When a nanosheet of Zr2SeTe3 (#6) (1L nanosheet) is calculated with r2SCAN+D3(BJ), the mean distance to the nearest neighbour is 2.795 Å, the height between the outermost atoms is 3.613 Å, the lattice constant a is 3.941 Å and the lattice constant b is 6.828 Å.
We ran HSE03 on MgZn2SSe2(100) surface (#119) (film thickness 9.9 Å) and found that its electron affinity is 3.4 eV.
When Li5PbNb2O8 (#3) (near pair) is calculated with r²SCAN (remark: doubtful: the moment doesn't fit the electron count, so bands are partly filled on this k-mesh), the net spin moment of the cell is 0.667 μB and the largest spin moment on one atom is 0.078 μB.
When Al-site W (WAl) in A15 Mo3Al (substitution level 1/8) is calculated with r2SCAN-L, the density of states within about 0.4 eV of the Fermi level is 0.539 states/eV per atom.
We ran SevenNet-0 (machine-learned potential) on a neutral F interstitial in RbAgSiF6 (P312) (27-atom cell, from the pure elements) and found that its defect formation energy is -1.5 eV.
We ran r²SCAN on Zr6PtPd(100) surface (#139) (film thickness 11.7 Å) and found that its work function is 3.8 eV.
We ran PBEsol+SOC on CoPdNi2(110) surface (#123) (film thickness 9.1 Å) and found that its work function is 5.0 eV.
When Ga3Al2As3Sb2 (#8) is calculated with GGA-PBEsol, the hole mass (harmonic mean over directions) is 0.108 m_e, the shear modulus (Hill average) is 36.31 GPa, the Young's modulus (Hill average) is 91.24 GPa, the Poisson's ratio (Hill average) is 0.257 and the Vickers hardness (empirical estimate) is 5.482 GPa.